Simulation summary

a bilayer of PtSSe (Se-Pt-S from the bottom) on H-MoTe2 midway between AbA BcA and AbA CaB stacking, sites lettered from the bottom, anions in capitals, strained to a common lattice | rev-vdW-DF2 (remark: not checked against measurements) | electrostatic potential step Δφ across the slab (vacuum above minus below) -863.2 mV
parallel bilayer of H-WTe2 on PtS2 midway between AbC AbA and AbC BcB stacking, atomic planes listed from the bottom, A/B/C for anions, layers strained to share one in-plane unit cell | optB86b-vdW (remark: not checked against measurements) | electrostatic potential step Δφ across the slab (vacuum above minus below) 347.1 mV